Crystal & Space group & Case & experiment & Theory & Remark & Result \\
\hline
Y$_{3}$ScO$_{6}$ & R$\bar{3}$ & -2% [11$\bar{2}$0] uniaxial strain & - & HISS & - & calculated band gap 6.99 eV \\
AgZnAlTe$_{3}$ & Cm & - & - & PET-OMat-S+D3(BJ) (machine-learned potential) & - & formation energy -0.29 eV/atom \\
Sr$_{5}$LaMg$_{2}$Ag$_{4}$ & I4/mmm & - & - & SevenNet-l3i5 (machine-learned potential) & - & formation energy -0.19 eV/atom \\
cubic Laves phase NbCr$_{2}$ & - & - & formation enthalpy = -20.9 kJ/mol & LDA & - & formation energy -0.01 eV/atom \\
Hf$_{2}$TaN$_{2}$ & R3m & - & - & TPSS & doubtful: it includes the strain energy of another functional's geometry & formation energy -1.17 eV/atom \\
Pt$_{3}$Mg & Cmmm & - & - & HSEsol+SOC & without LO-TO splitting & highest zone-center phonon 286 cm-1 \\
Al$_{3}$BP$_{4}$ & Cm & - & - & PBEsol & - & shear modulus (Hill average) 54.48 GPa; Young's modulus (Hill average) 137.4 GPa; highest zone-centre vibration of the computed cell 603.4 cm⁻¹; energy of mixing from BP and AlP in the P63mc structure 183.9 meV/atom; Poisson's ratio (Hill average) 0.261; Vickers hardness (empirical estimate) 8.226 GPa \\
InGa$_{4}$P$_{2}$Sb$_{3}$ & R3m & under an applied pressure of 2 GPa & - & r²SCAN+SOC & - & density of states within about 0.2 eV of the Fermi level 0.016 states/eV per atom \\
Ga$_{5}$AsSb$_{4}$ & R3m & - & - & HSE06 & - & formation energy -0.27 eV/atom \\
Hf$_{2}$NbV$_{5}$S$_{12}$ & P1 & - & - & HSE06 & - & lattice constant a 7.587 Å; lattice constant b 7.595 Å; lattice constant c 7.679 Å; density 4.568 g/cm³; mean distance to the nearest neighbour 2.336 Å; shortest distance from Nb to its first shell of neighbours 2.373 Å \\
α-Sr2CrO4 & I4/mmm & - & - & r2SCAN & - & density of states within about 0.2 eV of the Fermi level 0.395 states/eV per atom; spin polarisation near the Fermi level 100 %; largest spin moment on one atom 1.771 μB \\
Rb$_{2}$YScS$_{4}$ & P$\bar{3}$m1 & at the lattice parameters of Cs$_{2}$YScS$_{4}$ & - & GW (G0W0 from r²SCAN) & - & calculated band gap 3.83 eV \\
BeZn$_{2}$Te$_{3}$ & Cmc2$_{1}$ & - & - & r²SCAN+D3(BJ)-ATM & - & formation energy -0.50 eV/atom \\
MgCd$_{3}$O$_{4}$ & Pmmm & - & - & r2SCAN & - & volume 12.2 Å³/atom \\
SrPb$_{2}$O$_{2}$I$_{2}$ & C2/m & +1% equibiaxial strain in (001) & - & rVV10 & - & lowest optical phonon at the zone centre (negative if imaginary) 39.86 cm⁻¹ \\
CdZn$_{3}$Se$_{4}$ & P$\bar{4}$m2 & -1.5% equibiaxial strain in (110) & - & r2SCAN & - & lowest optical phonon at the zone centre (negative if imaginary) 43.70 cm⁻¹ \\
rock-salt MgSe & - & - & - & r2SCAN & - & static dielectric constant 17.1 \\
ScSbSe$_{3}$ & P2$_{1}$/m & -1% [100] uniaxial strain & - & r²SCAN+D3(BJ) & - & longest distance from Sc to its first shell of neighbours 2.790 Å; mean transverse strain 0.285 % \\
fluorite-type PtAl$_{2}$ & - & +1.2% [111] uniaxial strain & - & rVV10+SOC & - & density of states within about 0.2 eV of the Fermi level 0.411 states/eV per atom; mean Fermi velocity 9.183 10⁵ m/s; energy relative to the unstrained cell 0.919 meV/atom; uniaxial stress, positive in tension 1.391 GPa \\
TaCo$_{2}$Ni & P4/mmm & at the lattice parameters of TaRh$_{2}$Ni & - & PBEsol & - & calculated band gap 0.00 eV \\
Ag2CdGeTe2Se2 & C2 & +1.5% biaxial strain in the (100) plane & - & PET-OMAD-S (machine-learned potential) & without LO-TO splitting & highest zone-center phonon 242 cm-1 \\
Sc$_{2}$AuIn & P4/mmm & - & - & BLYP & without LO-TO splitting & highest zone-center phonon 197 cm-1 \\
CoAg$_{7}$ & Fmmm & - & - & MACE-MPA-0 (machine-learned potential) & - & bulk modulus 89 GPa \\
CsCdClBr2 & P21/m & - & - & ωB97X & - & calculated smallest direct gap 8.927 eV \\
velikite (Cu$_{2}$HgSnS$_{4}$) & - & -1% [110] uniaxial strain & - & vdW-DF & - & volume 23.9 Å³/atom \\
KBrCl$_{2}$ & R$\bar{3}$m & - & - & r2SCAN & - & elastic constant C13 8.08 GPa; elastic constant C33 34.83 GPa; elastic constant C44 7.31 GPa; Poisson's ratio (Hill average) 0.379; longitudinal speed of sound in a polycrystal 2.728 km/s; transverse speed of sound in a polycrystal 1.205 km/s \\
Ba$_{2}$PdAuP$_{2}$ & P$\bar{6}$m2 & - & - & rev-vdW-DF2 & - & bulk modulus 66 GPa \\
TaVIr$_{2}$ & I$\bar{4}$m2 & at the lattice parameters of TaCoIr$_{2}$ & - & r²SCAN+rVV10 & - & density of states within about 0.2 eV of the Fermi level 0.780 states/eV per atom; mean Fermi velocity 3.554 10⁵ m/s \\
PtIr$_{2}$Cu$_{3}$ & P$\bar{6}$m2 & +2.25% biaxial strain parallel to (0001), zero out-of-plane strain & - & HSE03 & - & calculated band gap 0.00 eV \\
MgLaLuSiO$_{6}$ & R3 & - & - & MACE-MPA-0 (machine-learned potential) & - & formation energy -3.28 eV/atom \\
SrCaBr2 & R-3m & - & - & vdW-DF2 & - & calculated band gap 0.00 eV \\
Y$_{2}$Se$_{2}$Te & Immm & - & - & r2SCAN & - & formation energy -2.04 eV/atom \\